First-principles data

MgCdNF in P3m1, No. 156, (0001) in-plane biaxial strain of -1.5% by DFT (PBEsol) (remark: without LO-TO splitting) -> highest phonon wavenumber at q = 0 (without LO–TO splitting) 570 1/cm
Tl₃SbTe₃ in R3m, No. 160 by PET-MAD-S 1.6 (machine-learned potential) (remark: without LO-TO splitting) -> highest phonon wavenumber at q = 0 (without LO–TO splitting) 154 1/cm